| Formula | Space group | Theory | Average volume per atom [Å³ per atom] |
|---|---|---|---|
| ordered Ta₁.₅Nb₀.₅O₅ | Cm | PET-OMat-S (machine-learned potential) | 14.2 |